Relaxed structures from a DFT study of aniline adsorbed on bare β-Si3N4(10-10)

They can include metastable forms and reference structures, such as a clean host or a free molecule. Learned potentials proposed many of the starting structures, and made any amorphous part.

A slab (C6H19N49Si36), relaxed in r2SCAN+rVV10 with the first 48 atoms held:
110
Lattice="11.5584 0 0 -1.5723 11.451 0 0 0 27" pbc="T T F"
H 10.957 0.417 5
H 8.768 2.325 5
H 6.58 4.234 5
H 4.391 6.143 5
H 2.203 8.051 5
H 0.014 9.96 5
H 4.838 0.961 6.159
H 2.649 2.869 6.159
H 0.461 4.778 6.159
H 9.831 6.686 6.159
H 7.642 8.595 6.159
H 5.454 10.504 6.159
Si 10.872 0.317 6.477
Si 8.683 2.225 6.477
Si 6.495 4.134 6.477
Si 4.306 6.042 6.477
Si 2.118 7.951 6.477
Si -0.071 9.859 6.477
N 5.232 0.477 6.955
N 9.247 0.663 6.975
N 3.044 2.386 6.955
N 7.058 2.571 6.975
N 0.855 4.294 6.955
N 4.87 4.48 6.975
N 10.225 6.203 6.955
N 2.681 6.388 6.975
N 8.037 8.111 6.955
N 0.493 8.297 6.975
N 5.848 10.02 6.955
N 9.863 10.205 6.975
N 0.355 1.511 7.179
N 9.725 3.42 7.179
N 7.536 5.328 7.179
N 5.348 7.237 7.179
N 3.159 9.145 7.179
N 0.971 11.054 7.179
Si 1.998 1.187 7.629
Si -0.191 3.095 7.629
Si 9.18 5.003 7.629
Si 6.991 6.912 7.629
Si 4.803 8.82 7.629
Si 2.614 10.729 7.629
Si 6.138 1.516 7.997
Si 3.95 3.425 7.997
Si 1.761 5.333 7.997
Si -0.427 7.242 7.997
Si 8.943 9.15 7.997
Si 6.754 11.059 7.997
N 7.284 0.63 8.928
N 5.072 2.513 8.907
N 2.876 4.414 8.906
N 0.702 6.336 8.924
N 10.052 8.22 8.909
N 7.886 10.155 8.906
N -0.073 3.209 9.375
N 9.3 5.114 9.374
N 4.96 8.975 9.35
N 2.772 10.876 9.351
N 1.953 1.111 9.475
N 6.938 6.836 9.479
Si 10.585 4.384 10.339
Si 3.995 10.071 10.326
Si 3.471 0.522 10.399
Si 1.189 2.522 10.408
Si 8.441 6.271 10.407
Si 6.143 8.252 10.409
Si 3.017 4.552 10.649
Si 8.016 10.249 10.649
Si 7.322 0.664 10.684
Si 5.164 2.658 10.653
Si 0.795 6.418 10.677
Si 10.178 8.376 10.653
Si 5.876 5.65 10.791
Si -0.663 11.35 10.787
N 4.776 4.379 10.878
N 9.777 10.094 10.878
N 9.064 0.452 11.039
N 6.877 2.358 11.036
N 0.317 8.091 11.03
N 2.507 6.182 11.055
Si 10.143 1.664 11.214
Si 7.943 3.581 11.211
N 9.566 3.222 11.341
N 2.996 8.932 11.3
N 0.86 10.856 11.341
N 0.199 1.344 11.352
N 4.21 1.57 11.38
N 2.093 3.433 11.382
N 7.408 5.136 11.351
N -0.17 5.313 11.39
N 5.182 7.083 11.364
N 9.215 7.291 11.388
N 7.089 9.138 11.377
Si 1.372 9.279 11.445
N 4.802 11.006 11.39
Si 3.543 7.363 11.589
N 3.32 7.334 13.518
H 1.254 5.64 13.728
H 3.551 6.402 13.86
C 0.989 6.677 13.903
C 1.945 7.677 13.862
H 3.989 7.993 13.918
C 1.593 9.033 13.94
H 2.357 9.805 13.946
H 10.453 6.267 13.964
C -0.35 7.036 14.039
C 0.246 9.363 14.143
C -0.722 8.368 14.171
H 9.788 8.628 14.236
H -0.025 10.409 14.22

A slab (C6H19N49Si36), relaxed in r2SCAN+rVV10 with the first 48 atoms held:
110
Lattice="11.5584 0 0 -1.5723 11.451 0 0 0 27" pbc="T T F"
H 10.957 0.417 5
H 8.768 2.325 5
H 6.58 4.234 5
H 4.391 6.143 5
H 2.203 8.051 5
H 0.014 9.96 5
H 4.838 0.961 6.159
H 2.649 2.869 6.159
H 0.461 4.778 6.159
H 9.831 6.686 6.159
H 7.642 8.595 6.159
H 5.454 10.504 6.159
Si 10.872 0.317 6.477
Si 8.683 2.225 6.477
Si 6.495 4.134 6.477
Si 4.306 6.042 6.477
Si 2.118 7.951 6.477
Si -0.071 9.859 6.477
N 5.232 0.477 6.955
N 9.247 0.663 6.975
N 3.044 2.386 6.955
N 7.058 2.571 6.975
N 0.855 4.294 6.955
N 4.87 4.48 6.975
N 10.225 6.203 6.955
N 2.681 6.388 6.975
N 8.037 8.111 6.955
N 0.493 8.297 6.975
N 5.848 10.02 6.955
N 9.863 10.205 6.975
N 0.355 1.511 7.179
N 9.725 3.42 7.179
N 7.536 5.328 7.179
N 5.348 7.237 7.179
N 3.159 9.145 7.179
N 0.971 11.054 7.179
Si 1.998 1.187 7.629
Si -0.191 3.095 7.629
Si 9.18 5.003 7.629
Si 6.991 6.912 7.629
Si 4.803 8.82 7.629
Si 2.614 10.729 7.629
Si 6.138 1.516 7.997
Si 3.95 3.425 7.997
Si 1.761 5.333 7.997
Si -0.427 7.242 7.997
Si 8.943 9.15 7.997
Si 6.754 11.059 7.997
N 7.269 0.598 8.901
N 5.059 2.51 8.908
N 2.905 4.428 8.903
N 0.694 6.341 8.906
N 10.077 8.239 8.905
N 7.865 10.146 8.905
N -0.004 3.275 9.342
N 7.146 7.065 9.362
N 2.761 10.876 9.363
N 1.967 1.132 9.475
N 9.161 4.961 9.463
N 4.779 8.768 9.472
Si 3.461 0.565 10.401
Si 1.168 2.532 10.407
Si 10.647 4.35 10.39
Si 8.39 6.351 10.394
Si 6.281 8.201 10.402
Si 4.006 10.173 10.392
Si 7.414 0.759 10.643
Si 3.004 4.566 10.648
Si 10.185 8.398 10.649
Si 8.019 10.308 10.647
Si 5.224 2.64 10.652
Si 0.833 6.455 10.651
Si 8.102 3.72 10.819
Si 3.708 7.545 10.823
Si -0.68 11.388 10.809
N 6.98 2.474 10.857
N 2.598 6.288 10.875
N 9.78 10.116 10.87
N 9.111 0.501 11.027
N 4.724 4.304 11.014
N 0.344 8.123 11.012
N 9.629 3.239 11.329
N 7.408 5.181 11.348
Si 5.792 5.509 11.28
Si 1.406 9.333 11.273
N 0.208 1.373 11.366
N 4.276 1.546 11.39
N 2.069 3.461 11.377
N -0.114 5.357 11.376
N 5.246 7.068 11.36
N 9.248 7.295 11.382
N 3.025 9.003 11.36
N 7.081 9.2 11.384
N 0.857 10.887 11.357
N 4.879 11.111 11.365
Si 10.128 1.664 11.647
N 9.96 1.585 13.542
H 6.297 11.365 13.619
H 10.211 0.653 13.873
C 7.624 0.93 13.909
H 10.633 2.242 13.94
H 5.528 0.538 14.002
C 8.59 1.921 13.961
C 6.298 1.285 14.128
C 8.285 3.245 14.243
H 9.054 4.009 14.231
C 5.965 2.603 14.416
C 6.957 3.576 14.488
H 4.925 2.873 14.551
H 6.703 4.606 14.709

A slab (C6H19N49Si36), relaxed in r2SCAN+rVV10 with the first 48 atoms held:
110
Lattice="11.5584 0 0 -1.5723 11.451 0 0 0 27" pbc="T T F"
H 10.957 0.417 5
H 8.768 2.325 5
H 6.58 4.234 5
H 4.391 6.143 5
H 2.203 8.051 5
H 0.014 9.96 5
H 4.838 0.961 6.159
H 2.649 2.869 6.159
H 0.461 4.778 6.159
H 9.831 6.686 6.159
H 7.642 8.595 6.159
H 5.454 10.504 6.159
Si 10.872 0.317 6.477
Si 8.683 2.225 6.477
Si 6.495 4.134 6.477
Si 4.306 6.042 6.477
Si 2.118 7.951 6.477
Si -0.071 9.859 6.477
N 5.232 0.477 6.955
N 9.247 0.663 6.975
N 3.044 2.386 6.955
N 7.058 2.571 6.975
N 0.855 4.294 6.955
N 4.87 4.48 6.975
N 10.225 6.203 6.955
N 2.681 6.388 6.975
N 8.037 8.111 6.955
N 0.493 8.297 6.975
N 5.848 10.02 6.955
N 9.863 10.205 6.975
N 0.355 1.511 7.179
N 9.725 3.42 7.179
N 7.536 5.328 7.179
N 5.348 7.237 7.179
N 3.159 9.145 7.179
N 0.971 11.054 7.179
Si 1.998 1.187 7.629
Si -0.191 3.095 7.629
Si 9.18 5.003 7.629
Si 6.991 6.912 7.629
Si 4.803 8.82 7.629
Si 2.614 10.729 7.629
Si 6.138 1.516 7.997
Si 3.95 3.425 7.997
Si 1.761 5.333 7.997
Si -0.427 7.242 7.997
Si 8.943 9.15 7.997
Si 6.754 11.059 7.997
N 7.265 0.592 8.91
N 5.063 2.513 8.907
N 2.91 4.435 8.901
N 0.699 6.347 8.903
N 10.074 8.235 8.905
N 7.858 10.14 8.912
N -0.002 3.284 9.337
N 7.144 7.056 9.362
N 2.759 10.877 9.362
N 1.976 1.138 9.467
N 9.156 4.957 9.466
N 4.784 8.778 9.466
Si 3.455 0.572 10.4
Si 1.159 2.527 10.402
Si 10.645 4.335 10.401
Si 8.393 6.345 10.4
Si 6.278 8.195 10.378
Si 4.003 10.178 10.379
Si 3.001 4.562 10.645
Si 0.829 6.453 10.648
Si 10.185 8.397 10.648
Si 7.428 0.766 10.655
Si 5.224 2.641 10.65
Si 8.024 10.323 10.658
Si 8.112 3.716 10.813
Si 3.701 7.541 10.832
Si -0.689 11.391 10.814
N 6.978 2.475 10.869
N 2.595 6.287 10.879
N 9.78 10.11 10.869
N 4.723 4.307 11.01
N 0.346 8.124 11.01
N 9.114 0.506 11.053
N 0.198 1.374 11.336
N 9.627 3.23 11.333
Si 5.793 5.51 11.27
Si 1.404 9.337 11.269
N 4.284 1.542 11.388
N 2.066 3.457 11.368
N 7.406 5.176 11.354
N -0.122 5.362 11.371
N 5.248 7.075 11.361
N 9.24 7.303 11.385
N 3.03 9.009 11.363
N 7.083 9.184 11.372
N 0.854 10.889 11.352
N 4.87 11.116 11.367
Si 10.13 1.66 11.759
H 6.223 9.171 13.269
H 4.955 10.269 13.286
C 10.063 1.582 13.757
N 5.793 9.95 13.777
H 0.019 0.033 14.006
C 10.511 0.228 14.007
C 8.662 1.848 14.009
H 10.765 2.383 13.993
H 8.328 2.879 14.006
C 6.653 10.935 14.005
C 7.768 0.833 14.103
C 8.05 10.659 14.101
H 6.701 1.018 14.155
H 8.375 9.627 14.154

A slab (C6H19N49Si36), relaxed in r2SCAN+rVV10 with the first 48 atoms held:
110
Lattice="11.5584 0 0 -1.5723 11.451 0 0 0 27" pbc="T T F"
H 10.957 0.417 5
H 8.768 2.325 5
H 6.58 4.234 5
H 4.391 6.143 5
H 2.203 8.051 5
H 0.014 9.96 5
H 4.838 0.961 6.159
H 2.649 2.869 6.159
H 0.461 4.778 6.159
H 9.831 6.686 6.159
H 7.642 8.595 6.159
H 5.454 10.504 6.159
Si 10.872 0.317 6.477
Si 8.683 2.225 6.477
Si 6.495 4.134 6.477
Si 4.306 6.042 6.477
Si 2.118 7.951 6.477
Si -0.071 9.859 6.477
N 5.232 0.477 6.955
N 9.247 0.663 6.975
N 3.044 2.386 6.955
N 7.058 2.571 6.975
N 0.855 4.294 6.955
N 4.87 4.48 6.975
N 10.225 6.203 6.955
N 2.681 6.388 6.975
N 8.037 8.111 6.955
N 0.493 8.297 6.975
N 5.848 10.02 6.955
N 9.863 10.205 6.975
N 0.355 1.511 7.179
N 9.725 3.42 7.179
N 7.536 5.328 7.179
N 5.348 7.237 7.179
N 3.159 9.145 7.179
N 0.971 11.054 7.179
Si 1.998 1.187 7.629
Si -0.191 3.095 7.629
Si 9.18 5.003 7.629
Si 6.991 6.912 7.629
Si 4.803 8.82 7.629
Si 2.614 10.729 7.629
Si 6.138 1.516 7.997
Si 3.95 3.425 7.997
Si 1.761 5.333 7.997
Si -0.427 7.242 7.997
Si 8.943 9.15 7.997
Si 6.754 11.059 7.997
N 7.268 0.609 8.939
N 5.072 2.512 8.939
N 2.92 4.45 8.907
N 10.074 8.235 8.93
N 7.858 10.135 8.921
N 0.671 6.315 8.966
N 0.039 3.309 9.307
N 9.37 5.226 9.315
N 7.113 7.016 9.358
N 2.737 10.847 9.353
N 1.943 1.114 9.456
N 4.754 8.736 9.458
Si 10.474 4.242 10.214
Si 8.336 6.193 10.278
Si 3.404 0.51 10.377
Si 1.12 2.486 10.397
Si 6.233 8.153 10.392
Si 3.963 10.121 10.378
Si 10.17 8.413 10.637
Si 7.372 0.704 10.736
Si 5.184 2.561 10.726
Si 2.985 4.511 10.654
Si 0.784 6.385 10.695
Si 7.957 10.277 10.695
Si 3.645 7.474 10.839
Si -0.752 11.352 10.818
N 9.481 3.104 10.939
N 9.728 10.063 10.925
N 2.524 6.217 10.962
N 9.059 0.424 11.14
N 4.682 4.243 11.062
N 0.268 8.026 11.135
N 6.859 2.346 11.181
Si 5.772 5.445 11.209
N 0.131 1.338 11.294
N 7.391 5.098 11.296
N 5.196 6.997 11.315
N 9.203 7.222 11.295
N 2.958 8.936 11.326
Si 1.345 9.265 11.311
N 0.791 10.809 11.303
N 4.149 1.503 11.392
N 1.979 3.466 11.356
N -0.293 5.24 11.393
N 7.099 9.073 11.384
N 4.843 11 11.38
Si 10.054 1.674 11.719
Si 7.997 3.5 11.697
H 9.074 7.126 12.306
C -0.558 5.073 12.882
H -0.248 6.022 13.329
C 8.837 3.566 13.423
C 9.542 4.914 13.391
C 9.828 2.351 13.502
C 0.205 3.956 13.542
H 1.249 4.131 13.76
C -0.348 2.784 13.87
N 9.015 5.978 13.865
H 9.448 1.609 14.207
H 0.287 2.028 14.322
H 8.163 3.566 14.283
H 8.102 5.789 14.282

A slab (C6H19N49Si36), relaxed in r2SCAN+rVV10 with the first 48 atoms held:
110
Lattice="11.5584 0 0 -1.5723 11.451 0 0 0 27" pbc="T T F"
H 10.957 0.417 5
H 8.768 2.325 5
H 6.58 4.234 5
H 4.391 6.143 5
H 2.203 8.051 5
H 0.014 9.96 5
H 4.838 0.961 6.159
H 2.649 2.869 6.159
H 0.461 4.778 6.159
H 9.831 6.686 6.159
H 7.642 8.595 6.159
H 5.454 10.504 6.159
Si 10.872 0.317 6.477
Si 8.683 2.225 6.477
Si 6.495 4.134 6.477
Si 4.306 6.042 6.477
Si 2.118 7.951 6.477
Si -0.071 9.859 6.477
N 5.232 0.477 6.955
N 9.247 0.663 6.975
N 3.044 2.386 6.955
N 7.058 2.571 6.975
N 0.855 4.294 6.955
N 4.87 4.48 6.975
N 10.225 6.203 6.955
N 2.681 6.388 6.975
N 8.037 8.111 6.955
N 0.493 8.297 6.975
N 5.848 10.02 6.955
N 9.863 10.205 6.975
N 0.355 1.511 7.179
N 9.725 3.42 7.179
N 7.536 5.328 7.179
N 5.348 7.237 7.179
N 3.159 9.145 7.179
N 0.971 11.054 7.179
Si 1.998 1.187 7.629
Si -0.191 3.095 7.629
Si 9.18 5.003 7.629
Si 6.991 6.912 7.629
Si 4.803 8.82 7.629
Si 2.614 10.729 7.629
Si 6.138 1.516 7.997
Si 3.95 3.425 7.997
Si 1.761 5.333 7.997
Si -0.427 7.242 7.997
Si 8.943 9.15 7.997
Si 6.754 11.059 7.997
N 7.235 0.572 8.931
N 5.09 2.534 8.912
N 2.91 4.45 8.932
N 0.698 6.34 8.923
N 10.06 8.227 8.927
N 7.872 10.144 8.937
N 2.155 1.315 9.345
N -0.033 3.233 9.339
N 7.106 7.027 9.367
N 4.884 8.889 9.38
N 2.691 10.793 9.394
N 9.119 4.905 9.47
Si 1.138 2.369 10.327
Si 6.195 8.166 10.335
Si 3.968 10.061 10.303
Si 3.346 0.566 10.36
Si 10.609 4.258 10.404
Si 8.337 6.283 10.393
Si 7.421 0.765 10.65
Si 5.183 2.575 10.66
Si 2.911 4.428 10.689
Si 0.741 6.392 10.675
Si 10.124 8.33 10.687
Si 7.965 10.246 10.699
Si 8.073 3.664 10.826
N 6.938 2.422 10.914
N 0.307 8.082 11.024
N 9.043 0.434 11.12
N 4.643 4.216 11.081
N 2.466 6.135 11.057
Si 1.365 9.329 11.109
N 9.662 9.964 11.082
N 0.131 1.246 11.238
Si 5.722 5.426 11.245
Si 3.543 7.355 11.153
N 9.583 3.164 11.341
N 7.336 5.118 11.329
N 5.164 7.001 11.318
N 2.993 8.928 11.326
N 0.778 10.858 11.335
N 4.323 1.394 11.359
N 1.979 3.302 11.378
N -0.214 5.309 11.389
N 9.179 7.218 11.397
N 6.923 9.165 11.387
N 4.874 11.012 11.365
Si -0.878 11.17 11.635
Si 10.091 1.604 11.763
H 5.511 10.369 11.865
N 10.248 1.408 13.526
C 10.714 0.128 13.81
H 10.926 2.108 13.826
C -1.01 11.27 13.776
H 1.273 0.641 13.873
C 8.242 10.517 13.933
H 7.183 10.728 13.884
H 7.979 8.412 14.113
C 8.697 9.22 14.089
C -0.58 9.949 14.098
C 10.065 8.928 14.195
H 0.483 9.76 14.203
H 10.385 7.903 14.33

A slab (H12N48Si36), relaxed in r2SCAN+rVV10 with the first 48 atoms held:
96
Lattice="11.5584 0 0 -1.5723 11.451 0 0 0 23" pbc="T T F"
H 10.957 0.417 5
H 8.768 2.325 5
H 6.58 4.234 5
H 4.391 6.143 5
H 2.203 8.051 5
H 0.014 9.96 5
H 4.838 0.961 6.159
H 2.649 2.869 6.159
H 0.461 4.778 6.159
H 9.831 6.686 6.159
H 7.642 8.595 6.159
H 5.454 10.504 6.159
Si 10.872 0.317 6.477
Si 8.683 2.225 6.477
Si 6.495 4.134 6.477
Si 4.306 6.042 6.477
Si 2.118 7.951 6.477
Si -0.071 9.859 6.477
N 5.232 0.477 6.955
N 9.247 0.663 6.975
N 3.044 2.386 6.955
N 7.058 2.571 6.975
N 0.855 4.294 6.955
N 4.87 4.48 6.975
N 10.225 6.203 6.955
N 2.681 6.388 6.975
N 8.037 8.111 6.955
N 0.493 8.297 6.975
N 5.848 10.02 6.955
N 9.863 10.205 6.975
N 0.355 1.511 7.179
N 9.725 3.42 7.179
N 7.536 5.328 7.179
N 5.348 7.237 7.179
N 3.159 9.145 7.179
N 0.971 11.054 7.179
Si 1.998 1.187 7.629
Si -0.191 3.095 7.629
Si 9.18 5.003 7.629
Si 6.991 6.912 7.629
Si 4.803 8.82 7.629
Si 2.614 10.729 7.629
Si 6.138 1.516 7.997
Si 3.95 3.425 7.997
Si 1.761 5.333 7.997
Si -0.427 7.242 7.997
Si 8.943 9.15 7.997
Si 6.754 11.059 7.997
N 7.258 0.598 8.905
N 5.073 2.515 8.904
N 2.9 4.439 8.925
N 0.692 6.323 8.905
N 10.066 8.241 8.904
N 7.893 10.164 8.925
N 2.119 1.307 9.37
N -0.062 3.208 9.369
N 7.111 7.032 9.37
N 4.931 8.934 9.369
N 9.135 4.931 9.472
N 2.57 10.657 9.472
Si 1.214 2.473 10.341
Si 6.207 8.199 10.341
Si 3.371 0.617 10.404
Si 10.64 4.359 10.403
Si 8.364 6.343 10.404
Si 4.075 10.085 10.403
Si 7.362 0.748 10.653
Si 5.214 2.624 10.65
Si 2.962 4.499 10.684
Si 0.797 6.474 10.653
Si 10.207 8.35 10.65
Si 7.955 10.224 10.684
Si 8.077 3.723 10.809
Si 1.512 9.449 10.81
N 6.971 2.466 10.867
N 0.406 8.192 10.867
N 9.074 0.459 11.03
N 4.696 4.278 11.031
N 2.508 6.185 11.03
N 9.689 10.003 11.031
N 0.2 1.316 11.348
Si 10.138 1.675 11.253
Si 5.768 5.486 11.254
N 5.192 7.042 11.348
Si 3.572 7.4 11.255
Si -0.798 11.211 11.256
N 4.286 1.516 11.373
N 9.608 3.231 11.354
N 2.017 3.397 11.394
N 7.382 5.171 11.356
N -0.156 5.387 11.376
N 9.279 7.242 11.373
N 3.042 8.956 11.354
N 7.01 9.122 11.394
N 0.817 10.897 11.356
N 4.837 11.113 11.376
